Simulation summary

compound, symmetry, theory, result
rhombohedral Bi3ScO6, R-3, r2SCAN, volumetric mass density 7.95 g/cm³; energy relative to the most stable decomposition products 58 meV/atom; E_coh 4.64 eV atom⁻¹
Bi3AsTe6, R3m, r2SCAN, volume 34.7 Å^3/atom
rhombohedral Ga3O3(AsO4), R3m, r²SCANh, ΔE_f -1.85 eV atom⁻¹
monoclinic Sr2GeS4, P2_1/m, a search for surface states (r²SCAN), calculated E_g(surface) 2.82 eV
SrThP2, P63/mmc, r2SCAN, lowest antisite pair formation energy 0.99 eV
tetragonal Be2TeSe, I-42d, r²SCAN+rVV10, volume 19.6 Å^3/atom
trigonal MgZn4S5, P3m1, r²SCAN+rVV10, volume 20.0 Å^3/atom
orthorhombic Ca2Co2O5, Pbcm, r²SCAN+U, bulk modulus B_0 132 GPa
(110)-oriented orthorhombic NaGe2N3 surface, Cmc2_1, "HSE06, as a correction to r²SCAN+rVV10", ionisation energy (IE) of the most stable crystal face calculated with HSE06 5.63 eV; EA (HSE06) 1.35 eV
triclinic Sr2La2MgTi3O12, P1, r2SCAN, volumetric mass density 5.60 g/cm³; energy relative to the most stable decomposition products 16 meV/atom; E_coh 6.55 eV atom⁻¹
MoCoPt2, P4/mmm, r2SCAN, ΔE_f -0.09 eV atom⁻¹
(110)-oriented cubic Al8SbAs7 surface, F-43m, the study of adsorption in HSE06 (starting from r²SCAN's structures), adsorption energy E_ads of O at the HSE06 level -0.12 eV; adsorption energy E_ads of S at the HSE06 level -0.21 eV; ΔΔE_ads(O − S) from HSE06 hybrid DFT 0.09 eV